monoclinic barium bismuth oxide (space group No. 12) by HSE06 → theoretical band gap 0.9 eV
SrO (space group P63/mmc), +1% biaxial strain in the (11-20) plane by SCAN → theoretical smallest direct gap 3.548 eV [observed: unstrained SrO (NaCl type, Fm-3m): smallest direct gap = 5.79 eV (single crystal, 2 K, direct gap at X point)]
P1 Ru2 Si1 Sr1 (space group No. 107) by r2SCAN → formation energy -0.9 eV per atom
Pb1 S2 Sn1 (space group No. 38), -1% equibiaxial strain in (001) by GW (G₀W₀@r²SCAN) (remark: doubtful: the k-points may have missed a band edge, or a crossing of bands) → theoretical smallest direct gap 1.427 eV
Au6 In2 Sb1 Sn1 (space group No. 25) by r2SCAN → density 12.33 g/cm³, mean distance to the nearest neighbour 2.744 Å, lattice constant a 4.444 Å, lattice constant b 5.654 Å, lattice constant c 8.854 Å, mean distance from the Au site to its 11 nearest neighbours 3.036 Å
Al2 Ni8 P1 (space group No. 71) by TM → density of states within about 0.4 eV of the Fermi level 0.734 states/eV per atom
C1 F2 Sc2 (space group No. 164) by r2SCAN → theoretical band gap 1.3 eV
Mn1 Pt12 Zn3 (space group No. 229) by r2SCAN → density of states within about 0.4 eV of the Fermi level 0.720 states/eV per atom, spin polarisation near the Fermi level 6.09 %, shear modulus (Hill average) 78.35 GPa, Young's modulus (Hill average) 211.4 GPa, elastic constant C11 304.8 GPa, elastic constant C12 197.2 GPa
CuCN (space group P6mm), on the lattice of AuCN by r²SCAN+D3(BJ) → hole mass (harmonic mean over directions) 2.444 m_e, median energy of the optical transitions 4.846 eV
Au2 In1 Sn1 (space group No. 160) by PBEsol → volume 23 Å³ per atom
O1 Sc1 Si1 (space group No. 166), in the YSiO lattice by PBE0-1/3 → theoretical smallest direct gap 2.267 eV, median energy of the optical transitions 4.842 eV
Co1 Te4 Ti2 (space group No. 12) by optB88-vdW → density of states within about 0.2 eV of the Fermi level 0.731 states/eV per atom
B8 aluminium phosphide, -1.5% equibiaxial strain in (11-20) by WC → density of states within about 0.2 eV of the Fermi level 0.144 states/eV per atom
Br2 H6 S1 Se1 (space group No. 160), +1% equibiaxial strain in (0001) by LDA → mean electron effective mass 0.31 electron masses
Sn3S2Se2Te2 (space group P3m1), on the lattice of Pt3S2Se2Te2 by HSE06+D3(BJ) → theoretical band gap 0.0 eV
Ag1 Cu1 F6 (space group No. 149), [1-100]–[0001] shear strain: +1.2% by PBEsol → energy relative to the unstrained cell 0.273 meV/atom, shear stress 0.543 GPa